Simulation summary

Crystal & Symmetry & Case & Functional & Remark & Result \\
\hline
Σ7 (321)[1̄11] symmetric tilt boundary in fcc Au doped substitutionally with Bi & - & GB coverage of one Bi atom per 0.32 nm², uniaxial strain along the GB normal at 0 K with no lateral strain, 44-site bicrystal supercell, shortest dimension 5.1 Å, 12 Å between GBs, zero strain at the solute-free bicrystal length, positive in tension & RPBE & not fully relaxed & normal stress (at 12% strain) 3.3 GPa; normal stress (at 18% strain) 3.5 GPa \\
amorphous In-Ga-Zn oxide (In:Ga:Zn = 10:1:1) & - & O atom (neighbours Zn at 1.96 Å (which has 4 O), In at 2.15 Å (5 O), In at 2.27 Å (6 O), In at 2.33 Å (6 O); 2.14 Å from the defect) at an O vacancy (charge +2; the missing O was bonded to 2 In and 2 Zn; nearest metals Zn at 2.2 Å, In at 2.3 Å, In at 2.5 Å, Zn at 2.5 Å and In at 3.4 Å), 1 eV broadening, energy scale calibrated to ZnO's measured peak & LAK with a full core hole on r2SCAN geometries & such values missed their lab check; a learned potential made the glass & onset of the O K-edge absorption (where the cross-section reaches 0.25 Mb) 531.06 eV; centroid of the O K-edge absorption (over 528 to 548 eV) 538.11 eV; peak energy of the O K-edge absorption (1st of 4 peaks) 532.8 eV; peak energy of the O K-edge absorption (2nd of 4 peaks) 534.7 eV; peak energy of the O K-edge absorption (3rd of 4 peaks) 536.8 eV; peak energy of the O K-edge absorption (4th of 4 peaks) 538.6 eV \\
GaAs(110) (initially clean) + 4.4 HCl(ads) per nm² & - & reaction HCl(g) → HCl(surface, split or whole), A = 1.35 nm² per surface cell & r2SCAN+rVV10 & this method missed its lab check on metals & mean reaction energy (from zero up to this coverage) -1.50 eV; mean reaction energy (from 2.2 per nm² up to this coverage) -1.58 eV \\
O(2×1)/Mo(110) (θ = 0.50 ML, threefold hollow) & - & reaction InMe3 → InMe2* + Me* (dissociative adsorption), lateral cell area of 1.12 nm² & rev-vdW-DF2//r2SCAN+rVV10 & not checked against measurements & adsorption energy before reaction (negative if bound) -0.78 eV; reaction energy (from the separated reactants to the product) -1.66 eV; reaction energy (from the separated reactants to the product, at the best site found) -1.82 eV \\
O diffusing along the (112̄4)[11̄00] STGB of hcp Ru & - & - & PBEsol & the same calculation in r2SCAN missed its lab check & segregation energy from its most stable site in bulk Ru (negative if bound) -2.09 eV \\
bare Rh(111) & - & ordered monolayer of the alcohol C12H26O (R-OH → RO* + ½ H2, R = dodecyl), 4.6 molecules per nm², 2 per cell & optB88-vdW on rev-vdW-DF2 geometries & not checked against measurements & reaction energy per molecule (from the uncoated surface and the gas, negative if favourable) -1.69 eV \\
amorphous Ga-Zn oxide (Ga:Zn = 1:2) & - & O atom (bonded to 1 Ga and 3 Zn; 2.95 Å from the defect) at an O vacancy holding one H (charge +1; as H on metal; the missing O was bonded to 1 Ga and 2 Zn; nearest metals Ga at 1.7 Å, Zn at 1.9 Å, Zn at 3.3 Å, Zn at 3.3 Å and Ga at 3.3 Å) & HSE06 on r2SCAN geometries & such values missed their lab check; a learned potential made the glass & quadrupole coupling C_Q of ¹⁷O 2.54 MHz \\
amorphous InGaZnO_x (In/Ga/Zn molar ratio 1/3/2) & - & Zn atom (bonded to 4 O at 1.90 to 2.10 Å), pristine, quenched model 6 & LAK on r2SCAN geometries & such values missed their lab check; a learned potential made the glass & quadrupole coupling C_Q of ⁶⁷Zn 25.2 MHz \\
InGaZnO4 & P2/m & Al on Zn's site next to a vacancy of In, with its cations ordered, on the In site with 6 O neighbours at a mean 2.19 Å, net spin 1 μB at charge -1 and 0 μB at charge -2 & HSE06 & - & transition level above valence band (-1/-2) 1.28 eV; transition level below conduction band (-1/-2) 1.74 eV \\
amorphous Ga-Zn oxide (Ga:Zn = 1:1) & - & O atom (bonded to 2 Ga and 2 Zn; 3.21 Å from the defect) at an O vacancy (charge 0; the missing O was bonded to 2 Ga and 1 Zn; nearest metals Ga at 1.6 Å, Zn at 1.7 Å, Ga at 2.8 Å, Zn at 3.0 Å and Ga at 3.2 Å) & r²SCAN & such values missed their lab check; a learned potential made the glass & quadrupole coupling C_Q of ¹⁷O 3.95 MHz; field-gradient asymmetry η 0.80 \\
α-cristobalite SiO2(101) with 4.9 single silanols per nm² & - & etch step (*CH2)SiF3 + HF(g) + H2O(g) → *CH3 + H2O(g) + SiF4(g) (HF breaking the last Si-C back bond, with H2O as the proton's relay), 1.63 nm² cell & r2SCAN+rVV10 & - & lower bound on the transition state's imaginary frequency 388 cm-1 \\
AlN(0001) with its top Al layer fully capped by OH and H₂O in a 3:1 ratio & - & Cl atom (bonded to Si; accepting 2 H bonds from O; one of 2 alike) of intact adsorbed SiCl4, 1.00 nm⁻² coverage & r2SCAN on r2SCAN+rVV10 geometries & the slab has an unscreened polarization field; the surface is metastable, as it has a lower form; partly dissociated, with a bond stretched by over 18%; a bond of the surface opens & Bader charge of Cl (ground state) -0.70 e; Bader charge of Cl (with the core hole, counting its charge) 0.02 e; adsorbate's gain of Bader electrons with the core hole (which overstates the charge transfer) 0.17; range of the initial-state Cl 2p3/2 shifts over the like atoms (highest less lowest) 0.12 eV \\
In₂O₃ with an amorphous structure & - & O atom (bonded to 4 In at 2.09 to 2.27 Å) (the higher in coupling of 2 such), pristine, quenched model 7 & r2SCAN with semicore states & such values missed their lab check; a learned potential made the glass & quadrupole coupling C_Q of ¹⁷O 4.29 MHz \\
the reactant complex of the gas-phase insertion TaF5 + SiHCl → Ta(SiHClF)F4 & - & singlet & PW6B95-D3(BJ)//ωB97X-D3(BJ) & not checked against measurements & enthalpy at 298 K relative to the separated reactants -85.0 kJ/mol \\
aqueous-phase [Sn(NH₃)(H₂O)₄]2+ & - & roughly square pyramidal, singlet & B3LYP-D4/C-PCM with no outer waters & - & highest harmonic wavenumber 3824 cm-1 \\
near-interface Si vacancy in HfO₂/Si(001) & - & 0.3 Å into the Si from interface 2, the lower (001) face of Si against HfO2, at a site bonded to 2 O + 2 Si, Fermi level at the VBM of Si, against Si & HSE06 & one site in one model; not converged with the cell's size; not checked against measurements & formation energy (charge -3) 5.96 eV \\
ZnTe & F4̄3m & scandium-on-zinc substitution (Sc_Zn), total magnetic moment 0 μB for q = +1 and 1 μB for q = 0 & r²SCAN & - & mass-weighted displacement ΔQ between the charge states (+1/0) 1.88 amu^½ Å; largest displacement of an atom between the charge states (+1/0) 0.05 Å \\
amorphous InGaZnO_x (In/Ga/Zn molar ratio 2/1/3) & - & O atom (of a hydroxyl; neighbours Zn at 2.01 Å (which has 4 O), Zn at 2.02 Å (4 O), Zn at 2.04 Å (4 O); H at 0.979 Å; 0.98 Å from the defect) at interstitial H (charge +1; as a hydroxyl; nearest metals Zn at 2.5 Å, Zn at 2.5 Å, In at 2.7 Å, Zn at 2.7 Å and In at 3.0 Å), broadening width 1 eV, energies corrected to reproduce the experimental peak in ZnO & r2SCAN with half a core hole & not checked against measurements; a learned potential made the glass & peak cross-section of the O K-edge absorption (1st of 2 peaks) 1.74 Mb; peak cross-section of the O K-edge absorption (2nd of 2 peaks) 0.85 Mb \\
antimonselite (Sb₂Se₃) & - & gadolinium-on-antimony substitution (Gd_Sb), Wyckoff position 4c, coordinated by 6 Se at an average distance of 2.95 Å & DD-RSH-CAM & a charge may not be stable & highest stable charge 2 e \\
Al-site Ta at the [11̄0] symmetric tilt Σ3 (111) grain boundary in CsCl-type IrAl & - & one impurity atom per 0.62 nm² & r²SCAN & not checked against measurements & segregation energy from a substitutional site in bulk IrAl (negative if bound) (most stable site) -2.34 eV \\
sixfold-coordinated site on ScF₃(100) & - & reaction Sc* + 3 F* + HI(g) → Sc vacancy + ScF2I(g) + HF(g) at a top Sc atom (originally bonded to 6 F), A = 1.62 nm² per surface cell & HSE06-D3(BJ)//r2SCAN+rVV10 & r2SCAN+rVV10 missed its lab check on which materials etch; includes a rearrangement of the surface; the vacancy's form may be peculiar to r2SCAN+rVV10 & overall reaction energy per atom removed 5.16 eV \\
saddle point for the gas-phase TiCl₃F + HF → TiCl₂F₂ + HCl protonolysis reaction & - & via the spin-singlet route & ωB97X-D3(BJ) & - & magnitude of the imaginary frequency 539 cm-1; total Hirshfeld charge on the first reactant's atoms 0.02 e \\
H interstitial near the GeO₂–Ge(111) interface & - & 2.9 Å within the Ge at interface 1, 1 Ge bonding partners in the +1 state and 1 Ge in the -1 state, EF = VBM(Ge), H₂ molecule as reference & HSE06 & one site in one model; its depth differs with its charge; not checked against measurements & formation energy (charge +1) 0.86 eV \\
a-GaZnO (Ga:Zn = 1:5) & - & Zn atom (bonded to 4 O; 3.40 Å from the defect) at interstitial H (charge -1; as H on metal; nearest metals Zn at 1.6 Å, Zn at 1.6 Å, Zn at 2.8 Å, Zn at 2.9 Å and Zn at 3.2 Å) & HSE06 on r2SCAN geometries & such values missed their lab check; a learned potential made the glass; usually not the lowest form at this charge; includes a lasting rearrangement of the glass & quadrupole coupling C_Q of ⁶⁷Zn -21.3 MHz \\